Calculated properties

r2SCAN predicts that Cu2Au3 [P4132] has a formation energy from the elements of 0.0 eV per atom.
r2SCAN gives Ca3TiO5 [P4/mmm] a total magnetic moment per atom of 0.0 μB per atom.
r2SCAN predicts that the ScPtAs (110) surface [F-43m] has a work function φ of 3.8 eV.
r2SCAN+rVV10 gives CaMg2Cd6 [Immm] a modulus of rigidity (G) of 27 GPa and an elastic modulus (E) of 67 GPa.
r2SCAN gives CsSc3O5 [Cmcm] a formation energy from the elements of -3.4 eV per atom.
r2SCAN predicts that La3BiO6 [R-3] has a calculated density of 6.61 g/cm3, a decomposition energy (negative if stable) of 56 meV per atom and an atomisation energy per atom of 6.17 eV per atom.
r2SCAN predicts that K7LiSi8 [Pa-3] has an incompressibility of 19 GPa.
r2SCAN+rVV10 predicts that ThNi3 [P63/mmc] has a volume of 15 Å3/atom.
r2SCAN+U predicts that Ba8Y4CuW3O24 [I4/mmm] has a total magnetic moment per atom of 0.0 μB per atom.
r2SCAN gives Hf2NbC3 [P63/mmc] an E_surf for the lowest-energy termination of the most easily formed face of 2.27 J/m2 and a Φ (lowest-energy face, lowest-energy termination) of 4.03 eV.
r2SCAN gives the HfCu4Ag (111) surface [F-43m] an E_surf of 1.8 J/m2.
r2SCAN predicts that Hg2Zr12N11 [P-3m1] has a formation energy from the elements of -1.7 eV per atom.
r2SCAN+rVV10 gives HgZn6Ga2S9Cl2 [Imm2] a calculated density of 4.26 g/cm3, a decomposition energy (negative if stable) of 22 meV per atom and an atomisation energy per atom of 3.28 eV per atom.
r2SCAN+U predicts that Ni(IO3)2 [Pa-3] has a calculated density of 4.54 g/cm3 and a decomposition energy (negative if stable) of 39 meV per atom. As measured, Ni(IO3)2 (phase not stated) has a density of 5.07 g/cm³ (298 K).
r2SCAN+rVV10 predicts that KGd3S4F2 [P-3m1] (remark: the magnetic order is undecided) has a total magnetic moment per atom of 2.1 μB per atom.
r2SCANh predicts that Hf12PN15 [R3] has a volume of 11 Å3/atom.
a search for surface states (r2SCAN) gives SrSO4 [P21/c] (remark: may differ on a face or cut of like energy) a theoretical total in-gap energy width of surface states of 0.41 eV, a theoretical extension of filled surface states into the gap from the valence band edge of 0.08 eV and a theoretical extent of unoccupied surface states into the band gap of 0.33 eV.
r2SCAN predicts that Zr3C2Te [R3m] has a formation energy from the elements of -1.0 eV per atom.
r2SCAN+rVV10 gives KSc4Zr4Nb2C9F2 [R3m] an equilibrium crystal shape (ECS) elongation of 1, an area fraction of the dominant facet family in the Wulff shape of 75 %, a 5 nm particle formation energy of -1.150 eV per atom and a sphericity of the Wulff shape of 0.50.
r2SCAN predicts that CuCr2N3 [R-3m] has a formation energy from the elements of -0.3 eV per atom.
r2SCAN gives CsAuSn15Te15 [P1] a volume of 33 Å3/atom.
the study of a defect (r2SCAN, along one configuration coordinate) predicts that Li on Zn's site in CuCd2Zn4AlS8 [P-42m] has a room-temperature spectral width of the acceptor emission of 0.27 eV and a HR factor of the defect of 6.0.
rev-vdW-DF2 gives Mo2Te3 [C2/m] a theoretical electronic band gap of 0.0 eV.
a calculation of effective masses (r2SCAN on HSE06's structure, without spin-orbit coupling) gives 4H-SiC [P63mc] an electron DOS mass of 0.77 mₑ, a hole DOS mass of 2.34 mₑ, an average hole effective mass of 1.27 mₑ, a minimum energy separation to the next conduction band for states near the CBM of 0.11 eV, an electron effective mass in the lightest direction of 0.34 mₑ and an effective electron mass mn* in the direction of largest mass of 0.38 mₑ. Experimentally, SiC (P63mc) has a hole mass of 1 m_e (4H, 300 K) and an electron mass of 0.36 m_e (4H, 300 K).
r2SCAN gives CIPS (CuInP2S6) [Cc] a total magnetic moment per atom of 0.0 μB per atom.
r2SCAN gives Lu4Ni3Si3I [P-6m2] a calculated density of 8.52 g/cm3, a decomposition energy (negative if stable) of 23 meV per atom, an atomisation energy per atom of 5.12 eV per atom and a density of states at the Fermi level of 0.26 per eV per atom.
r2SCAN+rVV10 gives InOF [P21/c] a total magnetic moment per atom of 0.0 μB per atom.
r2SCAN predicts that LiMgAlO3 [P3112] has an incompressibility of 168 GPa.
r2SCAN predicts that Ca2PaN3 [C2/m] has a formation energy from the elements of -1.7 eV per atom.
r2SCAN+rVV10 predicts that Ba2Sr4Cd3Mo3O18 [P-3] has a total magnetic moment per atom of 0.0 μB per atom.
r2SCAN+U gives YCuO2 [I41/amd] a calculated density of 5.23 g/cm3.
r2SCAN gives interstitial He in Ca2Y3Ni10Al2 [Imm2] a difference in total cell magnetic moment (with minus without one interstitial He atom) of 0.00 Bohr magnetons.